DFT results

Q: What does PET-OMat-S (machine-learned potential) give for tetragonal Fe6Cu3PdMn2 (P4/mmm)?
A: The frequency of the lowest Γ-point optical mode (negative values denote imaginary frequencies) is 54.58 cm⁻¹.

Task: estimate the PET-OMat-S (machine-learned potential) result for PbHgSn2SeS3 (Cm).
Answer: frequency of the lowest Γ-point optical mode (negative values denote imaginary frequencies) -55.28 cm⁻¹